DFT results

With DFT-r2SCAN, we obtain for LiAg4 (I4/mmm) a cell volume per atom of 16.7 Å^3/atom. Calculations on Cr3CN2 (P-6m2) with DFT-r2SCAN yield a cell volume per atom of 8.0 Å^3/atom.